Formula	Symmetry	Method	net spin moment [μB/atom]
tetragonal Cs₂TaAt₆	I4/mmm, tetragonal	r2SCAN+rVV10	0.00